DFT results

formula	space group	system	theory	heat of solution of Cu [eV]	heat of solution of Cu at saturation [eV]	change of volume by one atom of Cu [Å³]	excess of the heat at saturation over that from the element [eV]
TiFeB6	Pmn21	dilute Cu solute	r²SCAN	1.37	1.37	0.2	0.00
L10 CoNi	-	dilute Cu impurity	r²SCAN	0.44	0.44	1.2	0.00
Re₅B₆	#194	dilute Cu impurity	r²SCAN	2.33	2.33	-1.7	0.00
Hf₂BC	#63	dilute Cu impurity	r²SCAN	0.73	1.07	8.0	0.34
Hf₂TaWC₄	#194	dilute Cu impurity	r²SCAN	2.88	2.88	-1.7	0.00
CsK₂	#227	dilute Cu impurity	r²SCAN	1.36	1.36	-101.6	0.00
HfTa₂C₂	#166	dilute Cu impurity	r²SCAN	3.15	3.23	9.7	0.07
Nb₂MoCN₂	#38	dilute Cu impurity	r²SCAN	2.24	2.24	-0.4	0.00
Os₂Al₃	#139	dilute Cu impurity	r²SCAN	0.71	0.71	0.0	0.00
ordered Hf₀.₂₅Ti₀.₇₅N	#221	dilute Cu impurity	r²SCAN	1.91	1.91	0.8	0.00
PaB₂C	#51	dilute Cu impurity	r²SCAN	2.18	2.18	8.8	0.00
Ti₂TaNbC₄	#166	dilute Cu impurity	r²SCAN	2.86	2.86	8.2	0.00
HfTa₂C₃	#186	dilute Cu impurity	r²SCAN	3.41	3.41	8.9	0.00
Fe₂Co	#139	dilute Cu impurity	r²SCAN	0.67	0.67	1.1	0.00
ScB₂C	#55	dilute Cu impurity	r²SCAN	1.92	1.92	0.4	0.00
ScMnB₄	#55	dilute Cu impurity	r²SCAN	0.57	0.57	1.3	0.00
Fe5Co4Si	Cmmm	dilute Cu solute	r²SCAN	0.69	0.69	-0.4	0.00
ScZr2N3	Immm	dilute Cu solute	r²SCAN	1.32	1.32	0.0	0.00
FeB₃	#11	dilute Cu impurity	r²SCAN	2.74	2.74	2.9	0.00
Ti3P-type Ta₃Si	-	dilute Cu impurity	r²SCAN	0.32	0.60	-0.4	0.28
CrFeCo₄Si₂	#123	dilute Cu impurity	r²SCAN	0.57	0.57	-2.0	0.00
tantalum hemicarbide (Ta₂C)	#60	dilute Cu impurity	r²SCAN	2.99	2.99	-2.9	0.00
Ti₅V₂B₆C₃	#65	dilute Cu impurity	r²SCAN	1.36	1.36	0.0	0.00
SrZr₂CN₂	#164	dilute Cu impurity	r²SCAN	2.26	2.41	11.2	0.15
RhIr₄	#87	dilute Cu impurity	r²SCAN	0.40	0.40	-1.5	0.00
hexagonal titanium diboride	-	dilute Cu impurity	r²SCAN	1.92	1.92	0.4	0.00
TaVB₂	#63	dilute Cu impurity	r²SCAN	2.07	2.07	0.0	0.00
Co₃Ge	#63	dilute Cu impurity	r²SCAN	0.26	0.26	1.1	0.00
TaCrB₂	#63	dilute Cu impurity	r²SCAN	1.56	1.56	1.1	0.00